Simulation summary

| Formula | Symmetry | Case | Theory | Result |
|---|---|---|---|---|
| Ni4MgP2 | R-3m, #166 | - | DFT (PBEsol) | elastic constant C33 120.3 GPa; elastic constant C44 29.21 GPa; polycrystalline Poisson's ratio ν (Hill average) 0.339; polycrystalline longitudinal sound velocity 5.570 km/s; transverse acoustic velocity v_T in polycrystalline form 2.746 km/s; θ_D from the mean sound velocity 396.5 K |
| PtSbS | P2_13, #198 | substitutional Se impurity at the S site (Se_S), substitution level 1/8 | BEEF-vdW | DOS within ~0.4 eV of E_F 0.431 states/eV per atom |
| MoNb3Ta (100) surface | P-1, #2 | 10.3 Å thick film | HISS+SOC | computed band gap 0.0 eV |
| Pb5S2Te3 | R-3m | Na substituting for Pb (site 1 of 3), 1 in 20 | hybrid DFT (HSE06) | computed largest energy gap near the Fermi level 0.931 eV; computed ε(lowest unoccupied) − ε(highest occupied) 0.000 eV |